DFT results

Formula  Method  Result
O adsorbed on monolayer Ru on Pt(111) after exposure to 8 L of O2 at 350 K  kinetic Monte Carlo on BEEF-vdW (VASP)  O adatom coverage 0.63 ML
(10-11) GB in Ru with S substituting for Ru at the site of small Voronoi volume  LDA (CP2K, unrelaxed, minimal basis)  specific grain boundary resistance 0.4608 fΩ m²
S for Si in the film (site 1, with 2 Ti and 4 Si as neighbours) at a contact of amorphous Ti0.50Si0.50 on Si, wide sample 4  a tunnelling model on r2SCAN (VASP, unrelaxed)  log₁₀ of contact resistivity ρ_c in Ω-cm² -9.36
In-on-Si defect in atomic layer 5 (site 1, next to 4 Si atoms) of the Si/amorphous Mo0.33Si0.67 junction, sample 4  r2SCAN (VASP, relaxed, spin orbit: False)  E_seg (bulk → site) -0.0562 eV; ΔΦ_Bn 0.505 eV; dopant-induced volume change ΔV 6.03 Å³
a (20-23) grain boundary in Ru with C in hole 3  r2SCAN (VASP, on a learned potential's structure, mesh ang: 32)  energy of segregation per defect -0.686 eV
Σ = 9 (114) CSL boundary in copper with the atom at the expanded site replaced by sulfur  PET-MAD (a learned potential)  energy of segregation per defect 0.221 eV; GB energy 0.816 J/m²; excess free volume 0.752 Å
B for Ge in the film (site 3, with 4 Ti and 3 Si as neighbours) at a contact of amorphous Ti0.50(Si,Ge)0.50 on Si0.5Ge0.5, wide sample 3  PET-MAD (a learned potential, unrelaxed)  E_seg (bulk → site) -0.596 eV
In substituting for Ge in plane 2 (site 3, 1 Ge and 3 Si neighbors) at the a-Ti0.50(Si,Ge)0.50/Si0.5Ge0.5 interface, sample 7  r2SCAN (our DFT code, unrelaxed, spin orbit: False)  E_seg (bulk → site) -0.273 eV; ΔΦ_Bn 0.620 eV
oxygen on Au_ML/Pt(111)  PET-MAD (a learned potential)  adsorption energy E_ads of O at 1/4 monolayer -0.492 eV; adsorption energy of oxygen on increasing the coverage from 1/4 to 1/2 ML 0.354 eV; adsorption energy of oxygen on increasing the coverage from 1/2 to 1 ML 1.35 eV; perpendicular O vibrational frequency at 1/4 ML 424 1/cm
O2 on the Ru(0001) surface strained by -3% with 3/4 monolayer of preadsorbed oxygen  PET-MAD (a learned potential)  E_act (O2 diss.) 0.00 eV; adsorption energy of dissociatively adsorbed O2 -3.84 eV
Sn for Si in plane 2 (site 2, with 1 Hf and 4 Si as neighbours) at a contact of amorphous Hf0.50Si0.50 on Si, sample 3  r2SCAN (VASP, relaxed, spin orbit: False)  E_seg (bulk → site) -0.284 eV; ΔΦ_Bn 0.129 eV; dopant-induced volume change ΔV 10.1 Å³
O/Pd(111) at +5% strain  the mean of r2SCAN and BEEF-vdW  adsorption energy E_ads of O at 1/4 monolayer -1.51 eV; adsorption energy of oxygen on increasing the coverage from 1/4 to 1/2 ML -0.97 eV; perpendicular O vibrational frequency at 1/4 ML 369 1/cm; energy of interchanging the first and second layers of the O-covered surface 0.00 eV/atom
Mo Σ5(310) GB with C and O interstitials at sites 1 and 3, respectively, and C substituting for Mo at the small-volume site  r²SCAN  energy of segregation per defect -1.75 eV; excess free volume 1.37 Å; specific grain boundary resistance 2.119 fΩ m²
N migration along Si²⁺-B-Si⁴⁺ (B substituting for O) at the Si(001)/SiO2 interface under +7.0% strain (model B, across site 32, Si-O-Si angle 168°)  PET-MAD (a learned potential)  energy difference for the hop (final minus initial) -0.306 eV; activation barrier E_a for the diffusion jump 2.55 eV
the insertion of B(OH) into H3C-SnH3  OrbMol (a learned potential, on PBE0 structures)  ΔE‡ for insertion 96.06 kJ/mol; overall reaction energy -223.78 kJ/mol; E_T − E_S of the attacking species 276.15 kJ/mol
phosphorus hopping via the 137° Si³⁺–O–Si³⁺ linkage at site 6 in model B of the Si(001)–SiO2 interface  r2SCAN (VASP, relaxed)  defect formation energy E_form, taking the atom in crystalline silicon as the reference 4.03 eV; energy difference for the hop (final minus initial) -0.353 eV